compound, symmetry, system, theory, remark, result, measured
tetragonal MgZnO₂, P4/mmm, -, LDA, doubtful: it includes the strain energy of another functional's geometry, "E_mix (ref. MgO and ZnO, both Fm-3m) -7.525 meV per atom", -
cubic NiSi₂, Fm-3m, "(111) slab, 12.4 Å film", GGA-PBEsol, -, ⟨d_NN⟩ 2.311 angstrom; film thickness measured between the outermost atomic centers 10.66 angstrom; closest atom–atom distance 2.292 angstrom, -
anatase-type SnO₂, I4₁/amd, "Bi_Sn, 1 in 10", LDA, -, calculated width of the largest electronic gap close to E_F 1.009 eV; calculated HOMO-LUMO energy gap ΔE_HL 0.000 eV, "SnO2 (phase not stated): band gap = 3.5 eV (approximate value, undoped n-type)"
tetragonal CaPd₂As₂, I4/mmm, "(100) slab, 4.4 Å film", PET-OMat-S (machine-learned potential), -, surface energy σ 0.6 J/m^2, -
monoclinic K₂SbNbO₆, Pm, -, HSE06@PBE, -, calculated width of the largest electronic gap close to E_F 2.326 eV; calculated HOMO-LUMO energy gap ΔE_HL 2.326 eV, -
trigonal InGa₃Se₄, P3m1, "Al_In, 1 in 4", MACE-MPA-0+D3(BJ) (machine-learned potential), -, substitutional energy -0.5 eV, -
rutile HfO2, P42/mnm, "(100) surface, 12.1 Å film", HSE06@PBE, -, ionization energy 9.0 eV, -
monoclinic Zn₆WTeN₈, Pm, -, GGA-PBEsol, -, V/N 12 A^3/atom, -
cubic CsSrF₃, Pm-3m, -, GGA-PBEsol, -, bulk modulus B 44 GPa, -
monoclinic Ge₇Si₃, Cm, "P_Si (site 1 of 3), 1 in 9", MACE-MPA-0 (machine-learned potential), -, substitutional energy 0.0 eV, -
trigonal GaAlNP, P3m1, "(11-20) slab, 7.0 Å film", HSE, -, ionization energy 5.8 eV, -
orthorhombic MgSn₂O₃, Cmc2₁, "two-dimensional (2D) nanosheet, 1 layer", SevenNet-l3i5+D3(BJ) (machine-learned potential), -, ΔE_f -1.6 eV atom⁻¹, -
CuSi2P3, P3m1, "(11-20) surface, 7.5 Å film", GGA-PBE, -, E_vac − E_F 4.8 eV, -
Ni2GeSi, P21/m, "(001) surface, 11.3 Å film", r²SCAN, -, density of states within about 0.2 eV of the Fermi energy 0.408 states/eV per atom, -
tetragonal CsMn₂P₂, I4/mmm, -, GGA-PBEsol, -, ΔE_f -0.5 eV atom⁻¹, -
monoclinic In₆AlGaN₈, Cm, -, GFN1-xTB (tight binding), -, V/N 13 A^3/atom, -